DFT results

[HISS] vacant O site near the boundary between non-crystalline SiO2 and non-crystalline InGaZnO4 (model 2), 1.7 Å into the a-SiO2 from interface 1 (remark: one site in one model; one charge is only metastable; includes a wider rearrangement of the stack; the same calculation in HSE06 missed its lab check): E(0/-1) − EV, with EV of amorphous InGaZnO4 = 4.48 eV
[TASK] oxygen vacancy with incorporated nitrogen near the interface between amorphous Al2O3 and the amorphous InGaZnO4 beneath it, 5.1 Å into the a-Al2O3 from interface 2 (remark: one site in one model; a metastable level in HSE06; the defect moves or rebonds away from this site; a nearby site is lower; a lower state of another sort isn't counted; includes a wider rearrangement of the stack; an unsure charge correction; the same calculation in HSE06 missed its lab check): E(+4/+3) − EV, with EV of amorphous InGaZnO4 = 2.32 eV
[HSE06] complex of an O vacancy and 2 substitutional Al (replacing 2 neighboring Hf) close to the amorphous HfO2/amorphous InGaZnO4 interface, 5.7 Å into the a-HfO2 from interface 1 (remark: one site in one model; the defect moves or rebonds away from this site; involves a charge at which the stack's own anions bond to each other; this method missed its lab check): E(+3/0) − EV, with EV of amorphous InGaZnO4 = 1.65 eV